First-principles data

When the (0001) facet of Co₂Fe in #164 (18.5 Å film) is calculated with PBEsol (remark: doubtful: it includes the strain energy of another functional's geometry), the surface energy is 2.88 J/m².
When the (110) facet of ZnNiAs₂Te₂ in #31 (8.2 Å film) is calculated with PBE (remark: doubtful: it includes the strain energy of another functional's geometry), the surface energy is 0.30 J/m².
We ran PBEsol on the (110) surface of TiVSi4 in F222 (4.0 Å film) and found that its surface energy is 2.11 J/m².
We ran PBEsol on the (10-10) surface of Hf2S in P63/mmc (5.8 Å film) and found that its surface energy is 2.22 J/m².